Calculated properties

HSE06 ΔSCF on r²SCAN+rVV10 geometries gives a Cl atom (in C3H7Cl2Si; bonded to Si, and to Hf of the surface; one of 2 alike) of the adsorbed product of the step O-H* + Si(nPr)Cl3 → O-Si(nPr)Cl2* + HCl on hydroxylated monoclinic HfO2(-111), with 2.3 terminal OH and 2.3 bridging OH per nm² (coverage 0.76 per nm²) (remark: its lab check passed, but had no case like this; the product may have lower forms) a core-level Cl 2p3/2 binding energy (from the vacuum level of the adsorbate-free surface, calibrated to one measured line) of 204.00 eV.

r²SCAN+rVV10 predicts that the etch step (*Si)2(*SiH)SiH + F(g) → (*Si)2(*SiH)Si• + HF(g) (F• taking H) on Si(100)-(2×1) passivated with one H per dimer atom (two per dimer) (1.18 nm² cell) (remark: not checked against measurements) has a reaction energy (from the separated reactants to the separated products) of -2.51 eV, a reaction energy (from the separated reactants to the adsorbed products, before desorption) of -2.69 eV and a desorption energy of the gaseous product of 0.18 eV.

HSE06 hybrid DFT gives Y,Sc-codoped t-Hf0.5Zr0.5O2 (P42/nmc) with 6.25% Y and 6.25% Sc on the cation sublattice and 3.12% of O sites vacant for charge compensation (stress-free, one quasi-random Hf14Zr14Y2Sc2O62 cell) (remark: not checked against measurements; the tetragonal cell is distorted, and is tetragonal only on average) a mean optical permittivity of 4.49.

RPBE gives SiC in P63mc (4H polytype, in tension along [10-11], other stresses relaxed) a true tensile stress (at 1% tensile strain) of 4.19 GPa, a true tensile stress (at 2.5% tensile strain) of 10.2 GPa, a true tensile stress (at 5% tensile strain) of 19.5 GPa, a true tensile stress (at 7.5% tensile strain) of 27.7 GPa, a true tensile stress (at 10% tensile strain) of 34.7 GPa and a true tensile stress (at 12.5% tensile strain) of 40.4 GPa.

HSE06-D3(BJ)//r²SCAN+rVV10 predicts that the reaction Al(acac)* + F* + Hacac(g) → Al(acac)2* + HF(g) at a top Al atom (originally bonded to 3 O and 3 F) on fluorinated α-Al2O3(0001) with 15.3×10¹⁴ F/cm² (1.37 nm² cell) (remark: not checked against measurements; a state may be metastable) has a reaction energy of the ligand's uptake of -0.04 eV.

CCSD(T)//ωB97X-D3(BJ) predicts that gaseous AsF2Br (name: bromodifluoroarsine) (remark: not checked against measurements) has an adiabatic ionization energy of 11.04 eV, an adiabatic electron affinity of 1.36 eV and an anion vertical detachment energy of 3.59 eV.

ωB97X-D3(BJ) predicts that the oxidative addition reaction Ru(C6H6) + HCl → RuH(C6H6)Cl in the gas phase has a Hirshfeld charge on the Ru in the product of 0.32 e.

r²SCAN+rVV10//rev-vdW-DF2 gives CH3NHCH on the (0001) surface of cobalt (remark: the same calculation in rev-vdW-DF2 missed its lab check) a formation energy (against CH4(g), NH3(g) and H2(g)) of 2.06 eV.

optB88-vdW//rev-vdW-DF2 predicts that cyclo[CH(SiI2)CHCHCHCH](ads) → cyclo[CH(SiI)CHCHCHCH](ads) + I(ads) over Si-terminated NiSi2 (111) (remark: not checked against measurements) has a reaction energy (each species adsorbed separately) of 0.01 eV.

ωB97M-V//ωB97X-D3(BJ) predicts that gaseous Ta(SH) (name: (sulfanyl)tantalum) (remark: not checked against measurements; a ground state's spin is unsure) has a vertical ionization energy of 7.28 eV, an adiabatic ionization energy of 7.26 eV, a vertical electron affinity of 0.85 eV and an adiabatic electron affinity of 0.95 eV.

ωB97X-D3(BJ) predicts that the reactant complex of the gas-phase ligand exchange Rh(C2H4)2Cp + AlCl3 → Rh(C2H4)2Cl + AlCpCl2 (singlet) has a Al-C distance (bond that the reaction forms) of 2.92 Å and a Al-C Mayer bond order (bond that the reaction forms) of 0.04.

B2GP-PLYP-D3(BJ)//ωB97X-D3(BJ) gives the gas-phase dissociative electron attachment e⁻ + Hf(MeCp)2Me → Hf(MeCp)Me + MeCp⁻ (remark: not checked against measurements) a thermochemical threshold energy at 0 K of 3.27 eV.

r²SCAN ΔSCF on r²SCAN+rVV10 geometries gives a surface Ru atom (bonded to 9 Ru, and to N of the adsorbate; 0.1 Å above the adsorbate-free surface's top heavy atom; one of 2 alike) beside the adsorbed product of the step Ti(NMe2)4 → Ti(NMe2)3* + NMe2* on bare Ru(0001) surface (coverage 0.99 per nm²) (remark: its lab check passed, but had no case like this; the product may have lower forms) a core-level Ru 3d5/2 binding energy (from the Fermi level, calibrated to one measured line) of 279.75 eV, a core-level Ru 3d5/2 binding-energy shift (relative to the substrate's own line) of -0.24 eV, an initial-state part of the Ru 3d5/2 shift (relative to the substrate's own line) of -0.19 eV and a final-state (screening) part of the Ru 3d5/2 shift (relative to the substrate's own line) of -0.05 eV.

transition-state theory on ωB97M-V//r²SCAN+rVV10 with a CCSD(T) cluster correction predicts that the etch step (*O)3Si(OH) + HF(g) → (*O)2SiF(OH) + *OH (HF breaking the Si-O back bond) on amorphous SiO2 with a surface OH concentration of 4.1 × 10¹⁴ cm⁻² (at a site where one Si atom starts bonded to O at 1.59, O at 1.61, O at 1.64, O at 1.65 Å, 1.45 nm² cell) (remark: r2SCAN+rVV10 missed its lab check on barriers; a higher saddle may lie on the way; one patch of a glass that a learned potential made; one site of one small amorphous model; the surface is metastable, as it has a lower form) has a log10 of the rate of crossing the barrier in s⁻¹ (from the gas at 1 Torr, per free site, 25 °C) of -12.1, a log10 of the rate of crossing the barrier in s⁻¹ (from the gas at 1 Torr, per free site, 250 °C) of -6.0, a log10 of the rate of crossing the barrier in s⁻¹ (from the gas at 1 Torr, per free site, 600 °C) of -2.6, a log10 of the rate constant of crossing the barrier in s⁻¹ (from the adsorbed state, 25 °C) of -11.2, a log10 of the rate constant of crossing the barrier in s⁻¹ (from the adsorbed state, 250 °C) of -0.9 and a log10 of the rate constant of crossing the barrier in s⁻¹ (from the adsorbed state, 600 °C) of 4.6.

rev-vdW-DF2//r²SCAN+rVV10 gives the reaction [C2H5S]* + Ru(EtCp)2 → EtCp* + [C2H5S]Ru(EtCp) (Ru(EtCp)2 = bis(ethylcyclopentadienyl)ruthenium) at a full inhibitor layer of ethanethiol (bound by EtSH → C2H5S* + ½ H2; 6.1 per nm²) on pristine Cu(111) (1.48 nm² cell) (remark: not checked against measurements; a surface atom is drawn up, over an unknown barrier) a reaction energy (from the separated reactants to the separated products) of 4.03 eV.

transition-state theory on r²SCAN+rVV10 gives the reaction RuCpEt(CO)2 → Ru(C5H5)Et(CO)* + CO* (RuCpEt(CO)2 = dicarbonyl(cyclopentadienyl)(ethyl)ruthenium) on pristine Mo(110) (1.12 nm² cell, gas at 10 Pa) (remark: this method missed its lab check on sticking probabilities) a log10 of the prefactor of the reaction from the adsorbed state in s⁻¹ (250 °C) of 13.3 and a log10 of the rate constant of the reaction from the adsorbed state in s⁻¹ (250 °C) of 12.0.

HSE06 hybrid DFT predicts that a Tc atom occupying a Ga lattice site in zinc-blende GaP (net spin 0 μB at charge 0 and 1 μB at charge -1) (remark: such values missed their lab check) has an emission width at 0 K (electron capture at charge 0) of 0.14 eV and an emission width at 0 K (hole capture at charge -1) of 0.15 eV.

RPBE//rev-vdW-DF2 predicts that the reaction Mo((CH3)3CN)(NH3)* → Mo((CH3)3CNH)(NH2)* on Mo/N-terminated β-Mo2N(001) has an activation barrier from the adsorbed reactant of 1.26 eV.

HSE06 hybrid DFT predicts that a S atom occupying an O lattice site in ZnGaInO4 in P2/m (with its cations ordered, on the O site with 2 Ga + 2 Zn neighbours at a mean 2.03 Å, net spin 1 μB at charge +1 and 0 μB at charge 0, in a metastable form at charge 0) (remark: one charge is never the lowest (negative U); such values missed their lab check) has an emission width at 0 K (electron capture at charge +1) of 0.44 eV.

r²SCAN molecular dynamics gives the recoil ejection of NH4 from the surface of β-Si3N4(0001) with 6.0 NH2 and 6.0 NH per nm², then modified (added HCl: 2.7 per nm²) (kick along the outward normal to the group NH4 as a whole, which has no covalent bonds to the surface and whose N lies 1.01 Å below the highest atom, 1.50 nm² cell at 0 K) (remark: not checked against measurements; it's an ion on the surface but leaves neutral, so this includes moving an electron; the threshold for a recoil of one of its atoms alone could be quite different) a threshold recoil energy of 5.81 eV and a ratio of the threshold recoil energy to the frozen-atom removal energy of 1.02.

DFT (PBEsol) predicts that the C54 TiSi2(001) / 15.4 O atoms per nm² / bcc Mo(110) junction (listed from the bottom up, matched at 4:11 surface cells, strained by up to 2%, each crystal's close-packed rows turned from the last one's by 13°, with a the shortest axis and c the longest) (remark: the same calculation in r2SCAN missed its lab check; an idealized interface; the parted faces rebuild; a lower structure may exist) has a work of separation (at the weakest cut) of 0.81 J/m².

B3LYP-D4/C-PCM predicts that Ge–H bond rupture by F⁻(aq) in the Ge model cluster GeH(GeH3)2–H (no further explicit waters, etchant at 1 mol/L, direct path with no adduct) (remark: this method missed its lab check; rough, as its top isn't a saddle; with so few waters the separated reactants lie too high, so the etchant seems too reactive; ωB97M-V's barriers for Ge and SiGe are far above those from measured etch rates) has a Gibbs energy rise at 25 °C (between the two points that set ωB97M-V's barrier) of 138.5 kJ/mol.

r²SCAN+rVV10 gives Be-substituted Zn0.67Mg0.33O in the rocksalt structure (Be cation-site fraction 8.33%) (stress-free, one quasi-random Zn28Mg16Be4O48 cell) a mean Bader charge of Zn of 1.32 e, a mean Bader charge of Mg of 1.75 e, a mean Bader charge of Be of 1.76 e and a mean Bader charge of O of -1.50 e.

RPBE//PBE0-D3(BJ) gives the gas-phase reaction SiI3OCH(CH2N(CH3)2)(CH3) → SiI2OCH(CH2N(CH3)2)(CH3) + I a reaction enthalpy at 298 K of 210.8 kJ/mol.